Computed values

amorphous zinc tin indium gallium oxide (Zn₀.₆₅Sn₀.₁₅In₀.₁₃Ga₀.₀₇O₁.₂₅) | r²SCAN (remark: a learned potential made the glass) | total dielectric constant (electronic + ionic): 13.7
a-As-Te-Si (31 at.% Te and 29 at.% Si, balance As) | r²SCAN (remark: a learned potential made the glass) | total dielectric constant (electronic + ionic): 14.3
a-Sn-Mg-O (cation ratio Sn:Mg = 76:24) | r²SCAN (remark: a learned potential made the glass) | total dielectric constant (electronic + ionic): 14.0
a-AlSiLaON (20.6 at.% Al, 14.4 at.% Si, 6.2 at.% La, 38.2 at.% O and 20.6 at.% N) | a learned potential | mass density: 3.593 g/cm^3 | total atom concentration: 79.54 atoms/nm³ | mean cationic coordination number: 4.59
a-SiAlBON (19.1 at.% Si, 12.5 at.% Al, 5.2 at.% B, 60 at.% O and 3.2 at.% N) | r2SCAN with HSE06's shift (remark: a learned potential made the glass) | computed optical band gap (Tauc): 6.61 eV | n (λ = 633 nm): 1.534
amorphous Hf73Nb17La10 oxide | r2SCAN+rVV10 (remark: a learned potential made the glass) | mass density: 8.195 g/cm^3 | Young modulus: 115 GPa | mean cationic coordination number ⟨CN⟩: 6.40 | mean bond length ⟨d⟩: 2.135 Å | energy of formation from the elements: -3.58 eV per atom
amorphous hafnium silicon niobium lanthanum oxide (Hf₀.₅Si₀.₂₉Nb₀.₁₁La₀.₁O₂.₀₀₅) | r²SCAN (remark: a learned potential made the glass) | total dielectric constant (electronic + ionic): 12.8
Co-B-P amorphous alloy (17 at.% B and 16 at.% P, balance Co) | r²SCAN (remark: a learned potential made the glass) | mass density: 7.735 g/cm^3 | average number of nearest neighbors per atom: 11.3 | mean bond length ⟨d⟩: 2.385 Å | energy of formation from the elements: -0.118 eV per atom
a-Se-Ag-In (22 at.% Ag and 11 at.% In, balance Se) | r2SCAN+rVV10 (remark: a learned potential made the glass) | mass density: 5.845 g/cm^3 | Young modulus: 28.8 GPa | mean bond length ⟨d⟩: 2.647 Å | energy of formation from the elements: -0.131 eV per atom
a-Se-Si (45 at.% Si, balance Se) | r²SCAN (remark: a learned potential made the glass) | total dielectric constant (electronic + ionic): 6.75
amorphous Al64Sr27Si9 oxide | r²SCAN (remark: a learned potential made the glass) | total dielectric constant (electronic + ionic): 8.88
amorphous Sb27Ga17Te50Se6 | r2SCAN with HSE06's shift (remark: a learned potential made the glass) | n (λ = 1550 nm): 4.388
amorphous Sb42Ge6Se32Te20 | r2SCAN with HSE06's shift (remark: a learned potential made the glass; this method failed a lab check: Tauc gap, between like materials) | computed optical band gap (Tauc): 0.777 eV
amorphous indium tin zinc aluminum oxide (In₀.₃₉Sn₀.₂₆Zn₀.₂₆Al₀.₀₉O₁.₅) | r²SCAN (remark: a learned potential made the glass) | total dielectric constant (electronic + ionic): 15.3
amorphous In73Ga27 oxide | r2SCAN+rVV10 (remark: a learned potential made the glass) | mass density: 6.431 g/cm^3 | Young modulus: 102 GPa | mean cationic coordination number ⟨CN⟩: 5.28 | mean bond length ⟨d⟩: 2.089 Å | energy of formation from the elements: -1.83 eV per atom
amorphous Al54Si21Zr14Mg11 oxide | r2SCAN+rVV10 (remark: a learned potential made the glass) | mass density: 3.327 g/cm^3 | Young modulus: 117 GPa | mean cationic coordination number ⟨CN⟩: 4.73 | mean bond length ⟨d⟩: 1.864 Å | energy of formation from the elements: -3.18 eV per atom
a-IGTO (Sn:In:Ga = 59:27:14) | r2SCAN with HSE06's shift (remark: a learned potential made the glass) | n (λ = 633 nm): 2.075
a-SiB₁.₃₁C₁.₁₃₈ (mass density 2.679 g cm⁻³) | r2SCAN+rVV10 (remark: a learned potential made the glass) | Young modulus: 286 GPa | mean bond length ⟨d⟩: 1.837 Å | energy of formation from the elements: 0.213 eV per atom | hydrostatic pressure: -2.4 GPa
a-Se-As-Sb (24 at.% As and 10 at.% Sb, balance Se) | a learned potential | mass density: 4.510 g/cm^3 | total atom concentration: 33.01 atoms/nm³
amorphous Te-doped HfO₂ (8 cation % Te) | r2SCAN with HSE06's shift (remark: a learned potential made the glass) | computed optical band gap (Tauc): 4.49 eV | n (λ = 633 nm): 2.110
amorphous silicon yttrium aluminum oxide (Si₀.₅₇Y₀.₃₈Al₀.₀₅O₁.₇₈₅) | r2SCAN+rVV10 (remark: a learned potential made the glass) | mass density: 3.574 g/cm^3 | Young modulus: 88.3 GPa | mean cationic coordination number ⟨CN⟩: 4.95 | mean bond length ⟨d⟩: 1.974 Å | energy of formation from the elements: -3.32 eV per atom
a-Se-As-Te (38 at.% As and 15 at.% Te, balance Se) | r2SCAN+rVV10 (remark: a learned potential made the glass) | mass density: 4.666 g/cm^3 | Young modulus: 15.8 GPa | average number of nearest neighbors per atom: 2.39 | mean bond length ⟨d⟩: 2.484 Å | energy of formation from the elements: 0.00146 eV per atom
a-IGTO (Sn:Ga:In = 58:25:17) | r2SCAN+rVV10 (remark: a learned potential made the glass) | mass density: 6.350 g/cm^3 | Young modulus: 120 GPa | mean cationic coordination number ⟨CN⟩: 5.52 | mean bond length ⟨d⟩: 2.045 Å | energy of formation from the elements: -1.81 eV per atom
a-IGTO (Sn:In:Ga = 43:33:24) | r2SCAN with HSE06's shift (remark: a learned potential made the glass) | n (λ = 633 nm): 2.058
a-B:H (30 at.% H, mass density 2.133 g cm⁻³) | r2SCAN with HSE06's shift (remark: a learned potential made the glass; this method failed a lab check: refractive index) | n (λ = 633 nm): 2.783
amorphous Ge23As18Se41Te18 | r2SCAN with HSE06's shift (remark: a learned potential made the glass; this method failed a lab check: Tauc gap, between like materials) | computed optical band gap (Tauc): 1.15 eV
a-Se-Ge-Te (24 at.% Ge and 21 at.% Te, balance Se) | r2SCAN with HSE06's shift (remark: a learned potential made the glass) | n (λ = 1550 nm): 2.817
a-In-Ga-Al-O (cation ratio In:Ga:Al = 67:17:16) | r2SCAN+rVV10 (remark: a learned potential made the glass) | mass density: 6.160 g/cm^3 | Young modulus: 120 GPa | mean cationic coordination number ⟨CN⟩: 5.35 | mean bond length ⟨d⟩: 2.076 Å | energy of formation from the elements: -2.05 eV per atom
a-Se-Te-As-Ge (21.9 at.% Te, 19 at.% As and 8 at.% Ge, balance Se) | a learned potential | mass density: 4.540 g/cm^3 | total atom concentration: 30.95 atoms/nm³ | average number of nearest neighbors per atom: 2.375
a-Sn-Zn-Ge-O (cation ratio Sn:Zn:Ge = 76:13:11) | r2SCAN with HSE06's shift (remark: a learned potential made the glass) | computed optical band gap (Tauc): 2.30 eV | n (λ = 633 nm): 2.052
amorphous aluminum silicon oxide (Al₀.₆Si₀.₄O₁.₇) | r²SCAN (remark: a learned potential made the glass) | total dielectric constant (electronic + ionic): 6.40
amorphous Hf62Al22Si8Zr8 oxide | r2SCAN+rVV10 (remark: a learned potential made the glass) | mass density: 7.432 g/cm^3 | Young modulus: 136 GPa | mean cationic coordination number ⟨CN⟩: 5.80 | mean bond length ⟨d⟩: 2.028 Å | energy of formation from the elements: -3.54 eV per atom